| formula | space group | system | theory | remark | enthalpy of formation [eV atom⁻¹] | observed |
|---|---|---|---|---|---|---|
| monoclinic Ni<sub>6</sub>PtCoSi<sub>8</sub> | #6 | - | PET-OMat-S (machine-learned potential) | - | -0.51 | - |
| HgCl2 | - | sheet | r2SCAN | - | -0.79 | - |
| orthorhombic ordered WS<sub>1.5</sub>Te<sub>0.5</sub> | #26 | - | PET-OMat-S+D3(BJ) (machine-learned potential) | - | -0.72 | - |
| tetragonal PbGaFe<sub>2</sub>Pr | #107 | - | LDA | not the ground state | -0.08 | - |
| rhombohedral NiCo<sub>3</sub>GeSi<sub>3</sub> | #146 | - | PBE | - | -0.46 | - |
| orthorhombic Pb<sub>2</sub>Sn<sub>2</sub>Se<sub>3</sub>Te | #47 | - | PBE | - | -0.45 | - |
| cubic Ge<sub>3</sub>Sb<sub>4</sub> | #220 | - | SevenNet-l3i5 (machine-learned potential) | - | 0.21 | - |
| rhombohedral Zr<sub>2</sub>Hf<sub>2</sub>CN<sub>3</sub> | #166 | - | PBE | - | -1.58 | - |
| hexagonal HfN | #194 | - | PET-OMat-S (machine-learned potential) | - | -1.77 | HfN (Fm-3m): formation enthalpy = -373.6 kJ/mol, or -1.936 eV/atom (298.15 K) |
| ZrGeO4 | Cmmm | - | PBE | - | -2.39 | - |
| monoclinic CdPb<sub>5</sub>Te<sub>6</sub> | #12 | - | PET-MAD-S 1.6 (machine-learned potential) | - | -0.50 | - |
| cubic LiSb<sub>2</sub> | #205 | - | PW91 | doubtful: it includes the strain energy of another functional's geometry | 0.09 | - |